Crystal; Space group; Case; Theory; Remark; Result; experiment
(110) Zr2NbBi surface; P4/mmm, no. 123; film 12.9 angstroms in thickness; r2SCAN meta-GGA; -; vacuum work function 4.06 eV; -
Y8CSe3S4; R-3m, no. 166; -; r²SCAN+SOC; -; density of states within about 0.4 eV of the Fermi energy 0.335 states/eV per atom; -
ZnSnGe2O7; C2; -; HSE06 hybrid DFT; -; "calculated largest gap near E_F 4.136 eV; calculated HOMO-LUMO energy gap ΔE_HL 4.136 eV"; -
Mg3Zn4Se7; R3m, no. 160; neutral Zn vacancy (site 4 of 4), cell size N_atoms = 42; r2SCAN meta-GGA; -; "average nearest-neighbor outward relaxation at the defect site -0.045 angstrom; max. displacement of host atoms 0.089 angstrom"; -
Y3ScAl4; P4/mmm; -; DFT (PBEsol); without LO-TO splitting; highest phonon wavenumber at q = 0 (without LO–TO splitting) 268 1/cm; -
CrPd4; I4/m; (001) surface, 3.9 Å film; DFT (PBEsol); not the ground state; "density of states within about 0.2 eV of the Fermi energy 1.257 states/eV per atom; spin polarization near the Fermi level 63.89 %; largest local magnetic moment (spin contribution) 3.006 μB"; -
(100) ordered Sn0.5Ge0.5 surface; P21, no. 4; slab thickness 12.6 Å, H-passivated; HISS; -; electron affinity χ 3.93 eV; -
Y2HfN3; P-3m1, no. 164; neutral Y-on-Hf antisite defect, cell size N_atoms = 24; r2SCAN meta-GGA; -; "average nearest-neighbor outward relaxation at the defect site 0.086 angstrom; max. displacement of host atoms 0.086 angstrom"; -
Sc4AsSb3; Cmmm; Ge substituting for As, 1 in 4; SOGGA; -; density of states within about 0.4 eV of the Fermi energy 0.240 states/eV per atom; -
MgTi3C; Pm-3m, no. 221; -; BLYP; -; density of states within about 0.4 eV of the Fermi energy 0.703 states/eV per atom; -
C15 TiCo2; -; Sc dopant on a Co site, 1 in every 16 substituted; DFT (PBEsol); -; density of states within about 0.4 eV of the Fermi energy 1.401 states/eV per atom; -
Cs2AsP2; C2/m, no. 12; -; DFT (PBEsol); -; calculated band gap E_g 0.55 eV; -
CoCu3Al6; P3m1, no. 156; Zn dopant on an Al site (site 6 of 6), 1 in every 18 substituted; HSE06 hybrid DFT; -; density of states within about 0.4 eV of the Fermi energy 0.159 states/eV per atom; -
V6WGe; Pm-3; Mn substituting for W, 1 in 4; HISS; -; density of states within about 0.4 eV of the Fermi energy 0.527 states/eV per atom; -
(010) HfZr3Nb surface; P-1, no. 2; film 21.0 angstroms in thickness; SevenNet-l3i5 (machine-learned potential); -; surface energy γ 1.00 J/m^2; -
(001) ordered BaSe0.5Te0.5 surface; Pmmn, no. 59; film 9.6 angstroms in thickness; HSE06 hybrid DFT; -; IP 4.55 eV; -
SrY2O4 (strontium yttrate); Fd-3m, no. 227; In dopant on an Y site, 1 in every 8 substituted; r2SCAN meta-GGA; -; energy of substitution 5.26 eV; -
Zr2PtGa2; P4/mbm, no. 127; -; r2SCAN meta-GGA; -; formation energy -0.93 eV atom⁻¹; -
Nb4MoCN4; P3m1, no. 156; neutral Mo vacancy, cell size N_atoms = 40; r2SCAN meta-GGA; -; "average nearest-neighbor outward relaxation at the defect site 0.114 angstrom; max. displacement of host atoms 0.185 angstrom"; -
SrB2PtO6; R-3, no. 148; Ge dopant on a B site, 12.5% Ge doping; r2SCAN meta-GGA; -; "cell length a 4.918 angstrom; c 16.95 angstrom; doped-site bond distance d_avg, averaged over the 3 nearest neighbours 1.780 angstrom; ΔV_atom/V_atom 2.644 %"; -
Y2TaPd9; P4/mmm; neutral Pd vacancy (site 4 of 4), 24-atom cell, from the pure elements; DFT (PBEsol); -; defect formation enthalpy ΔH_f 2.32 eV; -
Ti5C3P2; R-3m, no. 166; neutral Ti vacancy (site 3 of 3), 40-site supercell, all Δμ = 0 relative to the elemental phases; HSE06 hybrid DFT; doubtful: it includes the strain energy of another functional's geometry; defect formation enthalpy ΔH_f 6.55 eV; -
SrRh6GeAs3; P-6m2, no. 187; neutral Rh vacancy (12-fold site), cell size N_atoms = 33; r2SCAN meta-GGA; -; density of states within about 0.4 eV of the Fermi energy 0.451 states/eV per atom; -
Ta2Mo2Se5Te3; P1; neutral Mo vacancy (site 1 of 2), 24-atom cell; r²SCAN+rVV10; -; "average nearest-neighbor outward relaxation at the defect site 0.018 angstrom; max. displacement of host atoms 0.595 angstrom"; -
ordered Cs2CaCl2I1.5Br0.5; Amm2, no. 38; -; HSE06 hybrid DFT; -; "density 3.491 g/cm³; mean NN distance 3.135 angstrom; cell length a 7.770 angstrom; lattice parameter b 7.771 angstrom; c 19.13 angstrom; mean I NN distance 3.157 angstrom"; -
(110) rutile vanadium(IV) oxide surface; P42/mnm, no. 136; film 12.8 angstroms in thickness; vdW-DF2; -; calculated band gap E_g 0.00 eV; bulk VO2 (monoclinic): band gap 0.7 eV (semiconducting phase below 67 C)
(110) SrAuAg surface; Pnma, no. 62; film 6.0 angstroms in thickness; DFT (PBEsol); -; density of states within about 0.2 eV of the Fermi energy 0.304 states/eV per atom; -
(100) MgY2Cu2 surface; P4/mbm, no. 127; film 7.6 angstroms in thickness; HISS+SOC; doubtful: it includes the strain energy of another functional's geometry; surface energy γ 1.26 J/m^2; -
(110) YScRuAg surface; P4mm, no. 99; film 4.7 angstroms in thickness; HSE12s+SOC; -; calculated band gap E_g 0.00 eV; -
Pt5Ni7; C2/m; Cu substituting for Ni (site 2 of 3), 1 in 21; SevenNet-0 (machine-learned potential); -; energy of substitution -0.18 eV; -
CaNbRh2; -; (110) surface slab, film thickness ~9 Å, plane indexed on the ordered lattice, Li replacing the outermost Ca atoms; DFT-LDA; -; vacuum work function 4.30 eV; -
Au2Cu2Sn3Bi; P3m1; (11-20) surface, 6.4 Å film; DFT (PBEsol); -; vacuum work function 4.37 eV; -